Calculated properties

Calculations on an O atom (in C5H10O2; bonded to H and C) of reacted tBuCOOH (turned into C6H13O2 (with CH3 from the slab, on Si)) on a-SiO2 with CH3 bonded to surface Si at 4.1 groups/nm² (surface concentration Γ = 0.69 nm⁻²) with HSE06 ΔSCF on r2SCAN+rVV10 geometries (remark: not checked against measurements; one small patch, and a learned potential made the glass; other products may be lower) yield a core-level O 1s binding-energy shift (relative to O bonded to H and C in gaseous tBuCOOH) of -2.02 eV. With HSE06 on r2SCAN+rVV10 geometries, we obtain for anatase TiO2 with 1 Sn for Ti in 8 formula units (stress-free, space group P-42m) (remark: not checked against measurements) a theoretical band gap of 3.7 eV. Calculations on an O atom (bonded to 1 In, 1 Ga and 2 Zn; 3.32 Å from the defect) at an O vacancy (charge 0; the missing O was bonded to 1 In and 3 Zn; nearest metals Zn at 1.6 Å, In at 1.7 Å, Zn at 1.8 Å, Zn at 2.8 Å and Zn at 3.3 Å) in amorphous InGaZnO4 with r²SCAN (remark: not checked against measurements; a learned potential made the glass; includes a lasting rearrangement of the glass; with the core hole its sign may differ) yield an initial-state O 1s binding-energy shift (relative to its element's mean in the defect-free film) of 0.26 eV and an initial-state O 1s binding-energy shift (relative to the same atom without the defect) of 0.23 eV. With r2SCAN+rVV10, we obtain for rock salt AlN with Zn on 2.08% of the cation sites and O on 2.08% of the anion sites (stress-free, one quasi-random Al47ZnN47O cell) (remark: not checked against measurements) a lattice constant a of 4.040 Å. Calculations on HfO2 (polar orthorhombic, No. 29) doped with La and Nb on 12.5% and 12.5% of the cation sites respectively (relaxed lattice parameters and positions (zero stress), one Hf24La4Nb4O64 SQS, no configurational averaging) with DFT-LDA (remark: not checked against measurements) yield a theoretical band gap (counting any defect levels) of 3.0 eV. With transition-state theory with Eckart tunneling on ωB97M-V//ωB97X-D3(BJ), we obtain for the gas-phase protolysis IrF6 + HI → IrF5I + HF (remark: this method missed its lab check on rates; overstated, as the saddle lies below the reactants; strong spin-orbit coupling is left out) a log10 of the reaction probability per collision (100 °C, high-pressure limit) of -2.0, a log10 of the reaction probability per collision (200 °C, high-pressure limit) of -2.0, a log10 of the reaction probability per collision (300 °C, high-pressure limit) of -1.9 and a log10 of the reaction probability per collision (400 °C, high-pressure limit) of -1.9. Calculations on F on C's site next to N on C's site in 4H-SiC in P63mc (4H polytype, charge -1, spin 1/2, on the hexagonal site of C and the quasi-cubic site of C, about C1 symmetry) with HSE yield a net spin on all the C atoms of 0.27 electrons, a net spin on all the F atoms of 0.03 electrons, a net spin on all the N atoms of 0.00 electrons and a net spin on all the Si atoms of 0.70 electrons. Calculations on an isolated pair of neutral Be and Fe atoms (lowest electronic state found, relative to the separate atoms) with scalar-relativistic CCSD(T) (remark: not checked against measurements) yield an interaction energy (0.8 Å apart) of 45.75 eV, an interaction energy (0.9 Å apart) of 27.34 eV, an interaction energy (1 Å apart) of 17.07 eV, an interaction energy (1.1 Å apart) of 11.21 eV, an interaction energy (1.2 Å apart) of 7.387 eV and an interaction energy (1.3 Å apart) of 4.847 eV. Calculations on SiGe:In (F-43m, [In] = 1.5×10²¹ cm⁻³, 6.25% of the Si sublattice) (non-SOC calculation, ordered alloy host at its undoped r2SCAN lattice constants, periodic neutral impurity array) with LAK on r2SCAN geometries (remark: not checked against measurements) yield a Fermi level below the valence band edge of 0.381 eV and a Fermi level below the conduction band edge of 1.294 eV. With r2SCAN+rVV10, we obtain for a surface Mo atom (bonded to 10 Mo, and to C of the adsorbate; level with the adsorbate-free surface's top heavy atom; one of 3 alike) beside reacted AlMe2(OiPr) (split into C4H10AlO (on Mo) and CH3 (on Mo)) on bare Mo(110) surface (surface concentration Γ = 0.89 nm⁻²) (remark: other products may be lower) a shortest bond length Mo-Mo of 2.67 Å, a longest bond length Mo-Mo of 3.15 Å and a bond length Mo-C (to the adsorbate) of 2.42 Å. Calculations on interstitial P in CuAu-ordered GaAlAs2 in P-4m2 (an ordered alloy, in the growth that favours it most, with chemical potentials relative to the elements of -0.24 eV for P) with r2SCAN with HSE06 band edges (remark: a lower state may be missing; not checked against measurements) yield a formation energy with Fermi level at valence band top (charge +1) of 2.61 eV, a formation energy with Fermi level at valence band top (charge 0) of 3.39 eV, a formation energy with Fermi level at valence band top (charge -1) of 4.21 eV and a formation energy with Fermi level in mid gap of 3.29 eV. With BEEF-vdW on rev-vdW-DF2 geometries, we obtain for an ordered monolayer of the carboxylic acid C9H18O2 (R-COOH → RCOO* + H*, R = octyl, H* on a surface anion) on clean (0001) facet of α-phase Al2O3 (molecular coverage 3.41 nm⁻², 2 per periodic cell) (remark: this kind of calculation missed its lab check; such changes were mostly too negative) a change in work function on coating (the step in the vacuum level, with no band bending) of -0.70 eV. Calculations on one Cl2 molecule in amorphous Si4O5N2 (at one cell's bottleneck, in a ring of 8 Si, 3 N and 5 O atoms, centred 2.13 Å from the nearest atom of the undisturbed glass, closest contact Cl to O 2.57 Å) with PBE0-D3(BJ) on r2SCAN+rVV10 geometries (remark: not checked against measurements; a learned potential made the glass; for the intact gas, which may also react with the glass) yield a barrier to permeation (highest point of the easiest path through the glass, relative to the free gas) of 4.18 eV and a barrier to diffusion (highest point of the easiest path through the glass, relative to the lowest site) of 4.13 eV. With r²SCAN, we obtain for a Ga atom (neighbours O at 1.77, 1.87, 1.90 and 1.97 Å; nearest metal Ga at 2.65 Å; 4.18 Å from the defect) at an O vacancy (charge +1; the missing O was bonded to 2 In and 2 Ga; nearest metals Ga at 1.8 Å, In at 2.1 Å, In at 2.2 Å, Ga at 2.5 Å and Ga at 3.8 Å) in amorphous In-Ga oxide (In:Ga = 1:2) (remark: not checked against measurements; a learned potential made the glass; this method's Ga and In couplings were 30 to 70% too small in two measured radicals; the isotropic part lacks core polarization; this form is never the stable one in HSE06) an isotropic ⁶⁹Ga hyperfine coupling of 49.4 MHz, a principal ⁶⁹Ga hyperfine value (smallest in size) of 47.2 MHz, a principal ⁶⁹Ga hyperfine value (middle in size) of 47.3 MHz and a principal ⁶⁹Ga hyperfine value (largest in size) of 53.9 MHz. With PBE0-D3(BJ)//ωB97X-D3(BJ), we obtain for the gas-phase reaction e + GaBr3(C2H4) → C2H4⁺ + GaBr3 + 2e (remark: not checked against measurements) a thermochemical threshold energy at 0 K of 10.64 eV. With r2SCAN-D4/SMD//B3LYP-D4, we obtain for the aqueous cleavage of the Ge-O bond of GeF3-OGe(OH)3 (a cluster model of GeO2) by HF2⁻ (3 further explicit waters, etchant at 1 mol/L, associative path) (remark: this method missed its lab check) a Gibbs energy barrier at 25 °C (largest rise from the reactants or any minimum reached first, even off the path) of 49.4 kJ/mol and a log10 of the Eyring rate per bond in s⁻¹ (25 °C, 1 mol/L of etchant) of 4.1.